DFT results

r2SCAN meta-GGA predicts that a neutral Hf vacancy (next to 6 N) in Hf2Nb4CN5 [P3m1] (48-atom cell, from the pure elements) has an energy of formation of 2.32 eV.
BEEF-vdW predicts that a neutral O vacancy (site 2 of 6) in angelellite (Fe4As2O11) [P-1] (34-atom cell, from the pure elements) (remark: not the ground state; doubtful: it includes the strain energy of another functional's geometry) has an energy of formation of 1.70 eV.
HSE06 hybrid DFT gives a neutral Se-on-Ge antisite (site 1 of 4) in Sn4Ge4SeTe7 [P1] (32-atom cell, from the pure elements) (remark: doubtful: it includes the strain energy of another functional's geometry) an energy of formation of 1.27 eV.
HSE06 hybrid DFT predicts that a neutral missing H atom (v_H) (site 3 of 4) in H8CdCuO4Cl4 [No. 2] (36 atoms per supercell, pure elements as reference) (remark: doubtful: it includes the strain energy of another functional's geometry) has an energy of formation of 3.19 eV.
PET-OMat-S+D3(BJ) (machine-learned potential) predicts that a neutral missing Mo atom (v_Mo) (site 4 of 4) in Mo4S7Te [No. 8] (24 atoms per supercell, pure elements as reference) has an energy of formation of 4.79 eV.
r2SCAN+D3(BJ) predicts that a neutral missing Se atom (v_Se) in GaAuSe2 [No. 84] (32 atoms per supercell, pure elements as reference) has an energy of formation of 1.75 eV.
DFT-LDA predicts that a neutral missing W atom (v_W) (site 2 of 3) in MoW3SSe7 [No. 6] (24 atoms per supercell, pure elements as reference) (remark: doubtful: it includes the strain energy of another functional's geometry) has an energy of formation of 4.90 eV.
SevenNet-0 (machine-learned potential) predicts that a neutral missing Au atom (v_Au) in CuAuSi [No. 216] (24 atoms per supercell, pure elements as reference) has an energy of formation of 0.96 eV.